[DFT (r2SCAN)] LiSiBS4 (I-4): distance to the next valence band = 0.41 eV
[r2SCAN+rVV10] La2Y4Sb3N2 (I4/mmm): nearest neighbours (Y–N) = 2.37 Å, nearest neighbours (La–N) = 2.43 Å, nearest neighbours (Y–Sb) = 3.13 Å
[DFT (r2SCAN)] PuOsB4 (Cmmm): states at the Fermi level per eV per atom of its element (Pu 6d) = 0.094, states at the Fermi level per eV per atom of its element (Pu 5f) = 1.39, states at the Fermi level per eV per atom of its element (Os 5d) = 0.24, states at the Fermi level per eV per atom of its element (B 2p) = 0.052
[DFT (r2SCAN)] Ca2Au9Ga3 (C222): mean interband ε2 from 800 to 2500 nm = 62